Simulation summary

We ran r2SCAN on Sb substituting for Te (site 2 of 4) in Te in P212121 (1 in 32) and found that its ΔE_sub is 0.52 eV. We ran SCAN on neutral O(i) in Ga6PAs3Sb2 in C222 (24-atom cell, from the pure elements) (remark: doubtful: it includes the strain energy of another functional's geometry) and found that its defect formation enthalpy ΔHf is -1.85 eV. When intermetallic NiCu3 in P4/mmm is calculated with PET-OMat-S (machine-learned potential), the volume per atom is 11.5 Å3/atom. When Ti(V) in CoVO4 (cobalt vanadium oxide) in C2/m (1 in 6) is calculated with DD-r2SCANH, the calculated energy gap between occupied and unoccupied states is 1.695 eV, the cell spin magnetic moment is 1 μ_B and the max. atomic spin moment ms is 0.878 μ_B. We ran PBEsol on a film, in (101) orientation, of intermetallic Ti3Ir2Pt (about 11 Å thick ({301} on the underlying tetragonal axes), with Rh for the outermost Ir) and found that its work function Φ is 4.14 eV. When Hf(La) in SrLa2O4 (strontium lanthanum oxide) in Fd-3m (1 in 8) is calculated with r2SCAN, the cell spin magnetic moment is 1 μ_B and the max. atomic spin moment ms is 0.034 μ_B. When neutral V(W) in intermetallic TaWMo5 in I4mm (35-atom cell, from the pure elements) is calculated with PET-OMat-S (machine-learned potential), the defect formation enthalpy ΔHf is 3.54 eV. When the intermetallic TiTaNiAu (110) surface in P4mm (9.0 Å film) is calculated with r2SCAN+rVV10, the surface energy γ is 2.38 J m⁻². We ran rMS-RPBEl on Sb(Te) in PuNTe in P4/nmm (25% Sb) and found that its DOS within ~0.4 eV of EF is 1.644 states/eV per atom, its DOS spin polarization near EF is 83.53 %, its cell spin magnetic moment is 16.36 μ_B and its max. atomic spin moment ms is 4.419 μ_B. When Sc15BiTe4Se4 in P1 is calculated with PBEsol, the DOS within ~0.4 eV of EF is 0.947 states/eV per atom. We ran mBEEF on a neutral Pb vacancy in PbSe in P-3m1 (36-atom cell, Pb-rich) (remark: doubtful: it includes the strain energy of another functional's geometry) and found that its defect formation enthalpy ΔHf is 1.17 eV. When the Ta2CN (110) surface in Cmc21 (8.2 Å film) is calculated with rev-vdW-DF2 (remark: doubtful: it includes the strain energy of another functional's geometry), the surface energy γ is 3.18 J m⁻². When B(Si) (site 2 of 5) in ordered Ge0.125Si0.875 in Pmm2 (1 in 28) is calculated with r2SCAN, the calculated largest spacing between adjacent energy levels near the Fermi level is 0.412 eV and the calculated energy gap between occupied and unoccupied states is 0.000 eV. We ran SevenNet-l3i5 (machine-learned potential) on B substituting for C in Mo2PtC in P-3m1 (1 in 9) and found that its ΔE_sub is -0.21 eV. We ran PET-OMat-S (machine-learned potential) on intermetallic ThPt2 in I4/mmm and found that its volume per atom is 21.4 Å3/atom. When O(F) in MgVF6 (magnesium vanadium fluoride) in R-3 (1 in 24) is calculated with r2SCAN, the cell spin magnetic moment is 3 μ_B and the max. atomic spin moment ms is 0.840 μ_B. When the (100) surface of Rh3Sn in I4/mmm (4.0 Å film) is calculated with SCAN+rVV10 (remark: doubtful: it includes the strain energy of another functional's geometry), the surface energy γ is 2.16 J m⁻². We ran r2SCAN on neutral V(Pd) (site 1 of 5) in Pd12In3Sb (palladium indium antimonide) in P4/mmm (32-atom cell) and found that its DOS within ~0.4 eV of EF is 0.561 states/eV per atom. We ran r2SCAN on As(Si) (next to 3 Co, 5 Hf and 1 Si) in Hf3CoSi3 (hafnium cobalt silicide) in C2/m (1 in 18) and found that its DOS within ~0.4 eV of EF is 0.470 states/eV per atom. We ran LDA on the intermetallic FeRhPdZn (110) surface in F-43m (8.4 Å film) and found that its magnetic moment per atom is 0.97 μ_B/atom. We ran LDA on KNaAuAsO4 in I-4 and found that its E_form is -1.39 eV per atom. We ran PBEsol on intermetallic ZrPd14Bi in P4/mmm and found that its DOS within ~0.4 eV of EF is 1.027 states/eV per atom. When a 2D form of WOF3 in Cmcm (1 layer) is calculated with HSEsol, the work function Φ is 5.46 eV. When Mg4Ag4Bi3Sb (magnesium silver bismuth antimonide) in I4mm is calculated with HSE06 (remark: doubtful: it includes the strain energy of another functional's geometry), the E_form is -0.20 eV per atom.